1. divanadium pentoxide (P1, no. 1): r2SCAN+rVV10 stiffness coefficient c44 33.9 GPa, stiffness coefficient c55 31.3 GPa, stiffness coefficient c66 22.2 GPa, stiffness coefficient c14 -2.8 GPa, stiffness coefficient c15 19.2 GPa, stiffness coefficient c16 -10.8 GPa
2. PdIn intermetallic (C2/m, no. 12): r2SCAN ρλ product along the least favorable axis 20.7 ×10⁻¹⁶ Ω m²
3. iron rhodium sulfide (Fe₈RhS₈) (Fmmm, no. 69): HSE06 calculated bandgap energy 0.32 eV
4. Sm₅Rh₄ intermetallic (Pnma, no. 62): r2SCAN Sm 5d projected DOS at the Fermi level (states/eV per Sm atom) 0.45, Rh 4d projected DOS at the Fermi level (states/eV per Rh atom) 0.19
5. Zr₅Nb₂ intermetallic (I4/mmm, no. 139): r2SCAN Zr 4d projected DOS at the Fermi level (states/eV per Zr atom) 1.32, Nb 4d projected DOS at the Fermi level (states/eV per Nb atom) 1.03
6. silver palladium fluoride (AgPdF₄) (P2₁/c, no. 14): r2SCAN largest spin magnetic moment in an atom-centered sphere 0.59 μB, energy change from the most favourable altermagnetic order to the most favourable competing order -1.1 meV per magnetic atom
7. Sr₂AgAu₃Ga₄ intermetallic (P-4m2, no. 115): r2SCAN imaginary dielectric function ε2 (interband only) at 0.5 eV 112, imaginary dielectric function ε2 (interband only) at 0.75 eV 44, imaginary dielectric function ε2 (interband only) at 1 eV 29, imaginary dielectric function ε2 (interband only) at 1.25 eV 25, imaginary dielectric function ε2 (interband only) at 1.5 eV 22, imaginary dielectric function ε2 (interband only) at 2 eV 17
8. AgAu₁₂In₆ intermetallic (P-1, no. 2): r2SCAN electron occupation of the 4d subshell per silver atom 9.8, Ag 4d-band center vs. EF (occupied states) -4.57 eV, electron occupation of the 5d subshell per gold atom 9.7, Au 5d-band center vs. EF (occupied states) -4.56 eV, electron occupation of the 5s subshell per indium atom 1.3, In 5s-band center vs. EF (occupied states) -5.47 eV
9. Fr2KAmCl6 (Fm-3m): r2SCAN+rVV10 magnitude of the Am spin magnetic moment with spin-orbit coupling 5.52 μB, net spin moment with SOC 5.83 μB per formula unit
10. α-KGdW: r2SCAN absolute value of the nuclear quadrupole coupling constant of gadolinium 379 MHz, frequency of the uppermost Gd NQR line 191 MHz, electric field gradient (EFG) Vzz at tungsten nuclei 31.2 ×10²¹ V/m², EFG asymmetry (W) 0.80
11. MgAg₄In intermetallic (C2/m, no. 12): r2SCAN mean atoms-in-molecules (AIM) basin volume for Mg 6.3 Å3, mean atoms-in-molecules (AIM) basin volume for Ag 20.8 Å3, mean atoms-in-molecules (AIM) basin volume for In 19.7 Å3
12. CsAgPb2Br6 (R3): r2SCAN+rVV10 mean atomic volume 35.8 Å^3/atom
13. rubidium potassium indium antimonide (Rb₂KInSb₂) (Ibam, no. 72): r2SCAN+rVV10 mean Bader effective charge QB of Rb 0.75 e, mean Bader effective charge QB of K 0.71 e, mean Bader effective charge QB of In 0.39 e, mean Bader effective charge QB of Sb -1.30 e
14. rubidium palladium oxide (Rb₆Pd₂O₅) (Cm, no. 8): r2SCAN electron effective mass at 5° from [101] 2.4 mₑ, electron effective mass at 4° from [10−1] 4.3 mₑ, me* along b 30 mₑ
15. TaNbVO6 (P-31c): r2SCAN+U compression modulus 220 GPa
16. La₂AgZn₃ intermetallic (Fmmm, no. 69): r2SCAN mean atoms-in-molecules (AIM) basin volume for La 23.6 Å3, mean atoms-in-molecules (AIM) basin volume for Ag 25.8 Å3, mean atoms-in-molecules (AIM) basin volume for Zn 21.9 Å3